Calculated properties

Formula & Space group & Theory & θ$_{D}$ from the mean sound velocity [K] \\
\hline
Ag$_{2}$Al & Cmcm & GGA-PBEsol & 283.9 \\
Mg$_{2}$Hg$_{3}$S$_{4}$Se & I$\bar{4}$m2 & GGA-PBEsol & 192.9 \\
LaYSbBi & R3m & GGA-PBEsol & 217.5 \\
Lu$_{3}$In$_{5}$ & Cmmm & HSE06 & 206.6 \\